Calculated properties

## WMoO6 (Pm)
revTPSS results
remark: doubtful: it includes the strain energy of another functional's geometry
energy relative to the P21/m ordering with 0% unlike pairs: -1.513 meV atom⁻¹